compound  symmetry  case  method  remark  result
orthorhombic MgSc3Zn  Cmcm  (110) surface, slab thickness = 9.1 Å  HSE06 hybrid DFT  -  workfunction 3.32 eV
tetragonal Sc5PSe4  I4/m  (100) surface, slab thickness = 17.0 Å  DFT (PBEsol)  -  workfunction 3.06 eV
monoclinic Pd3AsSe  C2/m  (001) surface, slab thickness = 12.8 Å  DFT (PBEsol)  -  surface energy γ 0.58 J m⁻²
monoclinic ordered MoS0.5SeTe0.5  Cm  -  r2SCAN+D3(BJ)  -  cell volume per atom 21.3 Å3/atom
tetragonal La2Au3Al4Ge  P-4m2  neutral La interstitial, supercell size: 30 atoms  r2SCAN meta-GGA  -  average DOS within approximately ±0.4 eV of the Fermi level 0.328 states/eV per atom
monoclinic AcLaTl2Te4  P2/m  -  DFT (PBEsol)  -  cell volume per atom 37.2 Å3/atom
tetragonal TiVIn  I4mm  -  DFT (PBEsol)  -  polycrystalline Poisson's ratio ν (Hill average) 0.293; v_L (polycrystal) 5.402 km s⁻¹; transverse sound velocity v_t of the polycrystalline aggregate 2.923 km s⁻¹; Debye temperature derived from elastic moduli 380.0 K
tetragonal ZrCuGaGe  P4/nmm  Zn incorporated on the Cu sublattice, 1-in-8 replacement  SOGGA  -  average DOS within approximately ±0.4 eV of the Fermi level 0.461 states/eV per atom
Pb3S2I2  C2/m  (110) surface, 12.3 Å film  HISS+SOC  -  calculated band gap 2.25 eV
tetragonal Mg7CuO8  P4/mmm  neutral vacancy on the Mg sublattice (site 1 of 4), 32-atom supercell, elemental reference states  r2SCAN meta-GGA  doubtful: a missing or small moment may come from starting with too little spin, or none  E_form 5.79 eV
NaRuPb2O6  P21/c  (001) surface, 16.1 Å film  HSE06 hybrid DFT  -  net spin moment 0.13 μ_B/atom
TaSe2H  R3m  sheet, 2 layers  HSE12s  -  ionisation energy 6.28 eV
HfTaB4  P6/mmm  (11-20) surface, 6.2 Å film  HSE06 hybrid DFT  doubtful: it includes the strain energy of another functional's geometry  surface energy γ 3.14 J m⁻²
rhombohedral Rb2KAu3Bi2  R-3m  neutral Bi interstitial, supercell size: 32 atoms  HSE06 hybrid DFT  -  calculated energy separation between the highest filled and lowest empty states 0.000 eV
orthorhombic Fe5Co6Ga  Immm  (001) surface, slab thickness = 17.9 Å  SevenNet-l3i5 (machine-learned potential)  -  surface energy γ 2.27 J m⁻²
L12 FePd3  Pm-3m  Ca substituting for Pd, 1 in 24  DFT (PBEsol)  -  average DOS within approximately ±0.4 eV of the Fermi level 0.997 states/eV per atom; near-E_F spin polarization -55.86 %; largest local magnetic moment (spin contribution) 3.295 μ_B
Na2LaO6I  R-3  Cl substituting for O, 1 in 18  DFT-LDA  -  total spin moment per cell 1 μ_B; largest local magnetic moment (spin contribution) 0.235 μ_B
tetragonal MnFe3  P4/mmm  (110) surface, slab thickness = 3.9 Å  MEAM (force field)  -  surface energy γ 2.01 J m⁻²
Cr3PdN  R-3m  Cu substituting for Pd, 1 in 7  DFT (PBEsol)  doubtful  change in average atomic volume -0.482 %
hexagonal La3MnGa3Ge2  P-62m  -  DFT (PBEsol)  not the ground state  unit cell dimension a 7.189 Å; lattice parameter c 4.330 Å; ρ_calc 7.078 g/cm³; average nearest-neighbour interatomic distance 2.813 Å; shortest interatomic contact 2.710 Å
BaZn2Al  R3m  (11-20) surface, 4.3 Å film  MACE-MPA-0 (machine-learned potential)  -  surface energy γ 0.62 J m⁻²
tetragonal Ta3IrRh2  P4/mmm  neutral vacancy on the Ta sublattice (next to 4 Ir, 4 Rh and 4 Ta), 24-atom supercell, elemental reference states  DFT (PBEsol)  -  E_form 2.62 eV
monoclinic gadolinium pyrosilicate  C2/m  neutral vacancy on the Gd sublattice, supercell size: 33 atoms  HSE06 hybrid DFT  -  calculated maximum gap around the Fermi energy 5.458 eV; calculated energy separation between the highest filled and lowest empty states 0.000 eV; total spin moment per cell 32 μ_B; largest local magnetic moment (spin contribution) 6.844 μ_B
tetragonal UCuBi2  P4/nmm  -  WC  not the ground state  net spin moment 0.60 μ_B/atom
Mg2AuZn3  R-3m  Pb substituting for Mg, 12.5% Pb  r2SCAN meta-GGA  -  unit cell dimension a 5.216 Å; lattice parameter c 13.02 Å; mean dopant-site bond length (CN = 16) 3.189 Å; change in average atomic volume 3.045 %
rhombohedral Sc4Y4As4Bi3Sb  R3m  -  PET-OMat-S (machine-learned potential)  -  cell volume per atom 25.7 Å3/atom
A15 V3Sn  -  Mo incorporated on the vanadium sublattice, Mo doping level: 8.33%  r2SCAN meta-GGA  -  average DOS within approximately ±0.4 eV of the Fermi level 1.144 states/eV per atom
monoclinic In4BSb5  Cm  neutral vacancy on the Sb sublattice (next to 4 In), supercell size: 30 atoms  DFT-LDA  -  average DOS within approximately ±0.4 eV of the Fermi level 0.216 states/eV per atom
MgNi2O4  Cmcm  Ge substituting for Ni, 1 in 12  r2SCAN meta-GGA  -  unit cell dimension a 2.863 Å; cell parameter along the b axis 9.331 Å; lattice parameter c 9.344 Å; mean dopant-site bond length (CN = 6) 1.900 Å; change in average atomic volume 1.196 %
cubic TaW7  Pm-3  Hf incorporated on the Ta sublattice, 1-in-8 replacement  HSEsol  doubtful  average DOS within approximately ±0.4 eV of the Fermi level 0.407 states/eV per atom
tetragonal Cu2HgSiSe4  I-42m  neutral vacancy on the Hg sublattice, 32-atom supercell, elemental reference states  N12  doubtful: it includes the strain energy of another functional's geometry  E_form 1.01 eV
rhombohedral ordered HfAs0.5P0.5  R-3m  (10-10) surface, slab thickness = 6.4 Å  HSE06 hybrid DFT  -  average DOS within approximately ±0.2 eV of the Fermi level 0.421 states/eV per atom